Al substituting for Si at the coincidence interface of tetragonal MoSi2(110) with Ti-terminated TiN(111), one solute atom per 0.71 nm², matched at 4:9 surface cells, rotated by 0.1°, TiN strained by 0.9% and 0.6%
functional: RPBE
remark: the same calculation in r2SCAN missed its lab check; an idealized interface, with no sites tried inside the TiN; the conductor would break within itself first
ΔW_sep per solute atom (Rice-Wang), solute on the MoSi₂ fracture surface, negative for embrittlement: -0.28 eV

Zr at the Cu(111)/Ta₂N(0001) coincidence interface (trigonal Ta₂N, Ta-terminated), one solute atom per 0.72 nm², matched at 13:9 surface cells, rotated by 13.9°, Ta2N strained by -1.2% and -1.2%
functional: r²SCAN
remark: this method missed its lab check; an idealized interface, with no sites tried inside the Ta2N; the conductor would break within itself first
Δ(2γ_int) per solute atom in the Rice-Wang model, solute on the Cu fracture surface (negative = embrittling): -0.02 eV
solute-induced change in work of separation, with the solute on the Cu side after fracture: 0.00 J m-2